Within r²SCAN+rVV10 on rev-vdW-DF2 geometries, an ordered monolayer of the thiol C12H23F3S (R-SH → RS* + ½ H2, R = 12,12,12-trifluorododecyl) on bare Ru(0001) (remark: not checked against measurements; a small difference, which magnifies errors) is found to have a reaction energy ΔE_r per molecule inserted into the monolayer (from 3.17 to 3.97 molecules/nm², negative if downhill) of -2.9 eV and a reaction energy ΔE_r per molecule inserted into the monolayer (from 3.97 to 4.54 molecules/nm², negative if downhill) of -3.3 eV.
An O atom (of a hydroxyl; neighbours In at 2.13 Å (which has 4 O), In at 2.25 Å (6 O), In at 2.40 Å (6 O); H at 0.978 Å; 0.98 Å from the defect) at an O vacancy holding two H (charge +2; as one H on metal and a hydroxyl; the missing O was bonded to 2 In and 2 Zn; nearest metals In at 1.9 Å, In at 2.1 Å, Zn at 2.4 Å, Zn at 3.1 Å and Ga at 3.6 Å) in amorphous InGaZnO4 with a low mass density of 5.53 g cm⁻³ was studied in HSE06 ΔSCF on r²SCAN geometries (remark: a learned potential made the glass; without the cell's charged background, about 0.2 eV higher per unit of positive charge), where its O 1s core-level shift (CLS) from the mean O binding energy in the pristine film equals 1.78 eV.
Within r²SCAN+rVV10, triethylaluminium adsorbed on a full inhibitor layer of (dimethylamino)trimethylsilane (bound by SiMe3(NMe2) + H* → SiC3H9* + C2H7N; 2.8 per nm²) on amorphous SiO2 with 4.1 OH/nm² (1.45 nm² cell) (remark: one patch of a glass that a learned potential made; the slab has a lower form) is found to have a nearest-neighbour distance from the molecule's Al to inhibitor C of 2.63 Å, a precursor Al height relative to the top of the undisturbed layer (highest heavy atom) of 0.9 Å and a total Bader charge of the adsorbed molecule of 0.00 e.
Within r²SCAN+rVV10//rev-vdW-DF2, the reaction cyclo[C(CCH)CCHCHCHCH]* → cyclo[C(C)CCHCHCHCH]* + CH* on Mo(110) precovered with 10.7 O per nm² (1.12 nm² cell) (remark: the same calculation in rev-vdW-DF2 missed its lab check on clean surfaces' barriers; the layer rearranges into a higher form than its reference, and a lower one may exist; the layer has a lower arrangement that the search missed; the barrier may be too high, as the path starts above the reactants' lowest state) is found to have a forward activation barrier from the adsorbed reactant of 1.46 eV.
Within DD-r²SCAN + one-dimensional multiphonon theory with HSE06 coupling, a Pt–H defect pair (Pt_Si–H_i) in Si (net spin 1 μB at charge 0 and 0 μB at charge -1) (remark: the spin is unsure; from an extrapolated curve; other routes probably dominate; such values missed their lab check badly, and real capture can be far faster) is found to have a direct MPE hole capture cross section at 300 K (initial charge -1) of 5.8e-23 cm².
Within detailed balance with unit sticking on RPBE//rev-vdW-DF2, MoCl3 adsorbed on Mo/Si-terminated tetragonal MoSi2(110) (remark: the same calculation in rev-vdW-DF2 missed its lab check on binding energies) is found to have a log10 of the desorption rate constant in s⁻¹ at 200 °C of -14.0, a log10 of the desorption rate constant in s⁻¹ at 300 °C of -8.4 and a log10 of the desorption rate constant in s⁻¹ at 400 °C of -4.6.
Within r²SCAN on r²SCAN+rVV10 geometries, a C atom (bonded to O and 2 C; one of 2 alike) of intact adsorbed hexafluoroacetylacetone (enol) on fluorinated monoclinic HfO2(-111), with 18.3 F per nm² (coverage 0.76 per nm²) (remark: the surface is metastable, as it has a lower form; a bond of the surface opens) is found to have a ground-state q_Bader(C) of 0.64 e, a Bader atomic charge q(C) in the core-hole final state, hole charge counted of -0.35 e, an increase in the adsorbate's Bader electron population with the core hole (an overestimate of the charge transfer) of 0.10 and an initial-state C 1s CLS range over like atoms (max − min) of 0.15 eV.
alpha-Al2O3 was studied in r²SCAN+rVV10//rev-vdW-DF2 (remark: not checked against measurements), where its ΔE_f equals -3.37 eV per atom. Experiment gives Al2O3 (R-3c) a formation enthalpy of -1675.7 kJ/mol (α).
the gas-phase reaction Te(OiPr)2 + NH3 → Te(NH2)(OiPr) + iPrOH was studied in transition-state theory on CCSD(T)//PBE0-D3(BJ) (remark: not checked against measurements; the barrier from the reactants' complex may be much higher), where its log10 of the effective first-order rate constant in s⁻¹ for 100 Pa of coreactant at 200 °C equals -7.2, its log10 of the effective first-order rate constant in s⁻¹ for 100 Pa of coreactant at 300 °C equals -5.6 and its log10 of the effective first-order rate constant in s⁻¹ for 100 Pa of coreactant at 400 °C equals -4.4.
Within r²SCAN+rVV10//rev-vdW-DF2, the elementary step *Ti(NH2)Cl2 → *Ti(HCl)(NH)Cl on the N/Ti-terminated (100) surface of TiN (remark: the same calculation in rev-vdW-DF2 missed its lab check) is found to have a forward activation barrier from the adsorbed reactant of 2.65 eV.
The reaction N-H* + Ru(dmpd)2 → N-Ru(dmpd)* + Hdmpd (Ru(dmpd)2 = bis(2,4-dimethylpentadienyl)ruthenium) at a full inhibitor layer of acetic acid (bound by AcOH + NH2* → C2H3O2* + NH3; 4.3 per nm²) on amorphous Si3N4 with 4.3 NH2 and 4.3 NH per nm² (1.16 nm² cell, gas at 10 Pa) was studied in transition-state theory on ωB97M-V//r²SCAN+rVV10 (remark: not checked against measurements; a higher saddle may lie on the way; a spectator ligand has slipped on or left its metal; its edge-sharing tetrahedra may be unusually reactive; one patch of a glass that a learned potential made; the slab has a lower form; with estimated vibrations), where its log10 of net reaction events per site per second at 150 °C, disregarding competing reactions equals -34.2, its log10 of net reaction events per site per second at 250 °C, disregarding competing reactions equals -28.1 and its log10 of net reaction events per site per second at 350 °C, disregarding competing reactions equals -23.9.
selenium-doped P6₃mc GaN with 2.08% substitution on the nitrogen sublattice (9.2×10²⁰ dopant atoms/cm³) (periodic array of neutral dopants, at the undoped r2SCAN lattice, site symmetry 3m) was studied in r2SCAN meta-GGA (remark: not checked against measurements), where its mean bond distance between the selenium atom and its first neighbours equals 2.322 Å, its d_min(Se–NN) equals 2.318 Å, its max. Se NN distance equals 2.335 Å, its shift of Se away from its nominal lattice site equals 0.03 Å and its ⟨d_NN⟩ of the replaced atom in the pure host equals 1.948 Å.